When a neutral Mn vacancy defect in FeMnSr₂O₆ (No. 123) (supercell of 40 atoms) is calculated with r²SCAN, the average outward displacement of the defect's nearest neighbors is 0.184 Å and the maximum host-atom displacement Δr_max is 0.212 Å.

When the Ru₅Mo₃(112̄0) surface (No. 187) (5.5 Å thin film) is calculated with PBEsol, the computed E_gap is 0.00 eV.

We ran PBEsol+D3(BJ) on AgSrGe₃ (No. 107) (remark: doubtful: it includes the strain energy of another functional's geometry) and found that its formation energy is -0.38 eV atom⁻¹.

When the ZrMgSb(001) surface (No. 139) (7.4 Å thin film) is calculated with MS-B86bl, the work function Φ is 3.33 eV.